Simulation summary

At the r2SCAN level, an In atom (with a share of the trapped electrons; neighbours O at 2.11, 2.23, 2.25 and 2.27 Å; nearest metal In at 2.83 Å; 3.62 Å from the defect) at interstitial H (charge -1; as a hydroxyl; nearest metals Ga at 2.4 Å, In at 2.8 Å, In at 3.0 Å, In at 3.1 Å and In at 3.1 Å) in In-Ga-Zn oxide (amorphous, 10:1:1 metal atomic ratio) (remark: such values missed their lab check, which had only other elements; a learned potential made the glass; metals trap two of the electrons, and in HSE06 such forms are almost never as stable as charge +1; includes a lasting rearrangement of the glass; the sign means little, as η is near 1) shows a ¹¹⁵In C_Q of 161 MHz and an EFG asymmetry parameter η of 0.92.
At the r2SCAN level, an In atom (bonded to 5 O; 3.03 Å from the defect) at an O vacancy (charge +2; the missing O was bonded to 2 In, 1 Ga and 1 Zn; nearest metals Ga at 2.1 Å, In at 2.4 Å, In at 2.5 Å, Zn at 2.7 Å and In at 3.0 Å) in In-Ga-Zn oxide (amorphous, 4:2:3 metal atomic ratio) (remark: such values missed their lab check, which had only other elements; a learned potential made the glass) shows a ¹¹⁵In C_Q of -288 MHz and an EFG asymmetry parameter η of 0.24.
At the r2SCAN level, an In atom (bonded to 5 O; 2.62 Å from the defect) at an O vacancy holding two H (charge +2; as one H on metal and a hydroxyl; the missing O was bonded to 1 In and 3 Zn; nearest metals Zn at 1.9 Å, Zn at 2.2 Å, In at 2.3 Å, Zn at 2.8 Å and Zn at 3.1 Å) in amorphous In-Zn-O with In:Zn = 1:5 (remark: such values missed their lab check, which had only other elements; a learned potential made the glass) shows a ¹¹⁵In C_Q of 198 MHz and an EFG asymmetry parameter η of 0.63.
At the LAK on r2SCAN geometries level, an In atom (bonded to 5 O; to 6 O without the defect; 3.94 Å from the defect) at an O vacancy holding one H (charge -1; as H on metal; the missing O was bonded to 1 Ga and 2 Zn; nearest metals Zn at 1.6 Å, Ga at 1.7 Å, Zn at 2.1 Å, Zn at 2.8 Å and Zn at 3.7 Å) in low-density amorphous structure of InGaZnO₄ at 5.24 grams per cubic centimetre (remark: such values missed their lab check, which had only other elements; a learned potential made the glass; it may ionize in a larger cell; metals trap two of the electrons, and in HSE06 such forms are almost never as stable as charge +1; the sign means little, as η is near 1) shows a ¹¹⁵In C_Q of 317 MHz.
At the HSE06 on r2SCAN geometries level, an In atom (with a share of the trapped electrons; neighbours O at 2.12, 2.12, 2.32 and 2.50 Å; nearest metal Ga at 2.71 Å; 1.69 Å from the defect) at an O vacancy (charge 0; the missing O was bonded to 3 In and 1 Ga; nearest metals In at 1.7 Å, Ga at 1.7 Å, In at 2.6 Å, In at 2.8 Å and In at 3.5 Å) in In-Ga-Zn oxide (amorphous, 3:1:1 metal atomic ratio) (remark: such values missed their lab check, which had only other elements; a learned potential made the glass; the sign means little, as η is near 1) shows a ¹¹⁵In C_Q of 279 MHz and an EFG asymmetry parameter η of 0.90.
At the LAK on r2SCAN geometries level, an In atom (with a share of the trapped electrons; neighbours O at 2.05, 2.10, 2.17 and 2.28 Å; nearest metal In at 2.76 Å; 2.39 Å from the defect) at an O vacancy holding one H (charge -1; as H on metal; the missing O was bonded to 1 In and 2 Zn; nearest metals Zn at 1.9 Å, Zn at 2.2 Å, In at 2.4 Å, In at 2.8 Å and Zn at 3.1 Å) in amorphous In-Ga-Zn oxide (In:Ga:Zn = 2:1:3) (remark: such values missed their lab check, which had only other elements; a learned potential made the glass; it may ionize in a larger cell; metals trap two of the electrons, and in HSE06 such forms are almost never as stable as charge +1) shows a ¹¹⁵In C_Q of 309 MHz and an EFG asymmetry parameter η of 0.53.
At the r2SCAN with semicore states level, an In atom (bonded to 7 O at 2.11 to 2.47 Å) in amorphous In-Ga-Zn oxide (In:Ga:Zn = 2:2:1) (defect-free, quenched sample 2) (remark: such values missed their lab check, which had only other elements; a learned potential made the glass) shows a ¹¹⁵In C_Q of 228 MHz.
According to r2SCAN, an In atom (bonded to 5 O; 3.70 Å from the defect) at interstitial H (charge +1; as a hydroxyl; nearest metals Ga at 2.4 Å, In at 2.6 Å, In at 2.6 Å, In at 2.9 Å and Ga at 3.2 Å) in amorphous In-Ga-Zn oxide (In:Ga:Zn = 4:1:1) (remark: such values missed their lab check, which had only other elements; a learned potential made the glass) has a ¹¹⁵In C_Q of 267 MHz and an EFG asymmetry parameter η of 0.62.
According to r2SCAN, an In atom (bonded to 6 O; 2.46 Å from the defect) at an O vacancy (charge 0; the missing O was bonded to 1 In and 2 Ga; nearest metals Ga at 1.7 Å, Ga at 1.7 Å, In at 2.5 Å, In at 2.9 Å and Ga at 3.2 Å) in amorphous In-Ga-O with In:Ga = 1:1 (remark: such values missed their lab check, which had only other elements; a learned potential made the glass) has a ¹¹⁵In C_Q of -308 MHz and an EFG asymmetry parameter η of 0.82.
According to HSE06 on r2SCAN geometries, an In atom (bonded to 5 O; 2.72 Å from the defect) at interstitial H (charge -1; as H on metal; nearest metals In at 1.9 Å, In at 2.0 Å, In at 2.7 Å, In at 2.9 Å and In at 3.4 Å) in amorphous In-Zn-O with In:Zn = 5:1 (remark: such values missed their lab check, which had only other elements; a learned potential made the glass; usually not the lowest form at this charge; includes a lasting rearrangement of the glass) has a ¹¹⁵In C_Q of -258 MHz.
According to r2SCAN, an In atom (bonded to 5 O; 3.88 Å from the defect) at an O vacancy holding two H (charge +2; as one H on metal and a hydroxyl; the missing O was bonded to 2 In, 1 Ga and 1 Zn; nearest metals Ga at 1.7 Å, In at 2.2 Å, Zn at 2.6 Å, In at 2.7 Å and Ga at 3.7 Å) in amorphous In-Ga-Zn oxide (In:Ga:Zn = 1:3:2) (remark: such values missed their lab check, which had only other elements; a learned potential made the glass) has a ¹¹⁵In C_Q of -254 MHz and an EFG asymmetry parameter η of 0.35.
According to HSE06 on r2SCAN geometries, an In atom (bonded to 5 O; 3.77 Å from the defect) at an O vacancy (charge 0; the missing O was bonded to 1 In, 1 Ga and 1 Zn; nearest metals Ga at 1.4 Å, In at 1.8 Å, Zn at 2.0 Å, In at 3.6 Å and In at 3.8 Å) in amorphous In-Ga-Zn oxide (In:Ga:Zn = 2:1:1) (remark: such values missed their lab check, which had only other elements; a learned potential made the glass) has a ¹¹⁵In C_Q of -217 MHz.